NbNBr (Pmmn) by r2SCAN → magnetic moment 0.0 μB/atom
monoclinic HfNbO6Y (Pc) by PBE → magnetic moment 0.0 μB/atom
tetragonal CsSeH (cesium hydrogen selenide) (I4/m) by r2SCAN → magnetic moment 0.0 μB/atom
antifluorite lithium selenide by HSE06 → magnetic moment 0.0 μB/atom
Sm2O3 (P-3m1) by r2SCAN (remark: 4f moments left out) → magnetic moment 0.0 μB/atom
rhombohedral LaMoNaNiO6 (R3) by r2SCAN+U → magnetic moment 0.0 μB/atom
tetragonal Li8Sb2Te (I4/mmm) by PBEsol → magnetic moment 0.0 μB/atom
tetragonal CrPSc (P4/nmm) by r2SCAN → magnetic moment 0.0 μB/atom
cubic LiNi2Si (Fm-3m) by LDA → magnetic moment 0.0 μB/atom
tetragonal Al8Ni4Sc (I4/mmm) by r2SCAN → magnetic moment 0.0 μB/atom
orthorhombic AsNSr3 (Pnma) by r2SCAN → magnetic moment 0.0 μB/atom
hexagonal AuRhSn2Th2 (P63mc) by r2SCAN → magnetic moment 0.0 μB/atom
monoclinic Co2PdSe12Ta4 (C2/m) by r2SCAN+rVV10 → magnetic moment 0.0 μB/atom
tetragonal AgAuGd (I4mm) by r2SCAN → magnetic moment 0.0 μB/atom
monoclinic AgAuK2S2 (C2/c) by PBEsol → magnetic moment 0.0 μB/atom
orthorhombic BaFe2O4 (barium monoferrite) (Cmc21) by r2SCAN+U → magnetic moment 0.0 μB/atom
Rb5Cd2Tl11 (Amm2) by r2SCAN → magnetic moment 0.0 μB/atom
BaCoAs (P63/mmc) by PBE → magnetic moment 0.4 μB/atom
KMnBr3 (Pnma) by r2SCAN+U+rVV10 → magnetic moment 0.0 μB/atom
orthorhombic BeHfPt (Pnma) by r2SCAN → magnetic moment 0.0 μB/atom
tetragonal B2MnW2 (P4/mbm) by r2SCAN → magnetic moment 0.0 μB/atom
monoclinic I7TaTeTi (P2) by r2SCAN+D4 → magnetic moment 0.0 μB/atom
tetragonal LiAlS2 (lithium aluminum disulfide) (P-4m2) by HSEsol → magnetic moment 0.0 μB/atom
triclinic CrMn3O6 (P1) by r2SCAN+U (remark: the magnetic order is undecided) → magnetic moment 1.5 μB/atom